PBEsol gives MgZnGa6 (space group P4/mmm) a V/N of 17.3 Å^3/atom.
PBEsol predicts that Ca2NBr (space group R3m) (remark: doubtful) has a hole conductivity effective mass (directional harmonic mean) of 2.708 m_0.